Simulation summary

1. Co5 Cu1 Ta6 [Immm]: PBEsol+DMFT largest paramagnetic-state d-shell local moment at long times 0.824 Bohr magnetons, maximum equal-time d-shell moment 1.587 Bohr magnetons, quasi-particle mass in units of the bare band mass 1.952
2. Cs3CrO8 [I-42m]: PBEsol+DMFT largest paramagnetic-state d-shell local moment at long times 1.128 Bohr magnetons, maximum equal-time d-shell moment 1.847 Bohr magnetons